Task: estimate the transition-state theory on rev-vdW-DF2//r²SCAN+rVV10 result for tetrakis(dimethylamido)hafnium adsorbed on a full inhibitor layer of 3-hexyne (bound by hexyne → C6H9* + ½ H2; 3.3 per nm²), less one molecule per cell, on bare Mo(110) surface (1.54 nm² of surface per supercell) (remark: not checked against measurements; with estimated vibrations).
Answer: log10 of the first-order rate constant for molecular desorption in s⁻¹ at 150 °C 11.9

Task: estimate the transition-state theory on rev-vdW-DF2//r²SCAN+rVV10 result for H2 adsorbed on Ru(0001) surface with a full monolayer of hydrogen adsorbed at fcc sites (1.01 nm² of surface per supercell) (remark: not checked against measurements).
Answer: log10 of the first-order rate constant for molecular desorption in s⁻¹ at 150 °C 11.7, log10 of the first-order rate constant for molecular desorption in s⁻¹ at 250 °C 11.7, log10 of the first-order rate constant for molecular desorption in s⁻¹ at 350 °C 11.6 and log10 of the first-order rate constant for molecular desorption in s⁻¹ at 450 °C 11.5

Q: What does transition-state theory on optB88-vdW//r²SCAN+rVV10 give for tricarbonyl(2,3-dimethylbutadiene)ruthenium adsorbed on a full inhibitor layer of acetylacetone (enol) (bound by Hacac + NH2* → C5H7O2* + NH3; 3.4 per nm²) on amorphous Si3N4 with 4.3 NH2 and 4.3 NH per nm² (1.16 nm² cell) (remark: not checked against measurements; one patch of a glass that a learned potential made; the slab has a lower form; with estimated vibrations)?
A: The log10 of the first-order rate constant for molecular desorption in s⁻¹ at 150 °C is 10.6, the log10 of the first-order rate constant for molecular desorption in s⁻¹ at 250 °C is 12.1 and the log10 of the first-order rate constant for molecular desorption in s⁻¹ at 350 °C is 13.1.

Q: What does transition-state theory on r²SCAN+rVV10 give for MoO2Cl2 adsorbed on a full inhibitor layer of butyl(dimethylamino)dimethylsilane (bound by SiMe2(nBu)(NMe2) + H* → SiC6H15* + C2H7N; 2.1 per nm²) on non-crystalline SiO2 with 4.1 surface OH groups per square nanometer (1.45 nm² of surface per supercell) (remark: not checked against measurements; one patch of a glass that a learned potential made; the slab has a lower form; with estimated vibrations)?
A: The log10 of the first-order rate constant for molecular desorption in s⁻¹ at 250 °C is 12.6.

Q: What does transition-state theory on HSE06-D3(BJ)//r²SCAN+rVV10 give for MoO2Cl2 adsorbed on Si(110):H with one Si–H bond per top-layer atom (1.25 nm² of surface per supercell) (remark: not checked against measurements)?
A: The log10 of the first-order rate constant for molecular desorption in s⁻¹ at 150 °C is 11.5, the log10 of the first-order rate constant for molecular desorption in s⁻¹ at 250 °C is 12.5 and the log10 of the first-order rate constant for molecular desorption in s⁻¹ at 350 °C is 13.1.

Task: estimate the transition-state theory on optB88-vdW//r²SCAN+rVV10 result for bis(tert-butylimido)bis(dimethylamido)molybdenum adsorbed on a full inhibitor layer of aniline (bound by aniline → C6H6N* + ½ H2; 4.5 per nm²), less one molecule per cell, on pristine TiN(100) (1.78 nm² of surface per supercell) (remark: not checked against measurements; with estimated vibrations).
Answer: log10 of the first-order rate constant for molecular desorption in s⁻¹ at 150 °C 8.9, log10 of the first-order rate constant for molecular desorption in s⁻¹ at 250 °C 11.0 and log10 of the first-order rate constant for molecular desorption in s⁻¹ at 350 °C 12.4

Task: estimate the transition-state theory on optB88-vdW//r²SCAN+rVV10 result for (dimethylamino)trimethylsilane adsorbed on chlorinated (-111) surface of monoclinic HfO2 with terminal and bridging Cl coverages of 2.3 and 6.9 nm⁻², respectively (1.31 nm² of surface per supercell) (remark: not checked against measurements; includes the strain of a crowded layer).
Answer: log10 of the first-order rate constant for molecular desorption in s⁻¹ at 150 °C 10.7, log10 of the first-order rate constant for molecular desorption in s⁻¹ at 250 °C 12.0 and log10 of the first-order rate constant for molecular desorption in s⁻¹ at 350 °C 12.8

Task: estimate the transition-state theory on HSE06-D3(BJ)//r²SCAN+rVV10 result for HfCl4 adsorbed on a full inhibitor layer of butanethiol (bound by BuSH + OH* → C4H9S* + H2O; 5.2 per nm²) on non-crystalline InGaZnO4 with 6.9 surface OH groups per square nanometer (1.16 nm² of surface per supercell) (remark: not checked against measurements; one patch of a glass that a learned potential made; the slab has a lower form; with estimated vibrations).
Answer: log10 of the first-order rate constant for molecular desorption in s⁻¹ at 150 °C 12.1